DFT results

Co in fcc Cu (at the Σ5 (001) twist GB) (substitutional solute on the Cu site, 3.13 atoms nm⁻²) was studied in DFT (LDA), where its magnetic moment of the Co impurity equals 1.37 Bohr magnetons.
Co at the Σ3 (112) symmetric tilt boundary with a [1-10] tilt axis in fcc iridium (substitutional solute on the Ir site, 2.76 atoms nm⁻²) was studied in DFT-PBEsol (remark: the functionals differ on the solute's moment), where its magnetic moment of the Co impurity equals 1.28 Bohr magnetons.